formula & space group & method & result & lab value \\
\hline
RuBi2Sb2I2 & Cm & HSE06 & theoretical band gap 1.03 eV & - \\
scheelite LuNbO4 & I41/a & MPB, on r2SCAN with the gap of HSE06 & shortest wavelength at which a waveguide's dispersion is anomalous 547 nm & - \\
Sr$_{7}$Mn$_{4}$O$_{15}$ (strontium manganese oxide) & P2$_{1}$/c & r2SCAN+U & shear modulus 67 GPa; Young's modulus 168 GPa & - \\
(021) C49 Si$_{2}$Ti surface & - & r²SCAN & work function 4.85 eV & Si2Ti (Fddd): work function 3.95 eV \\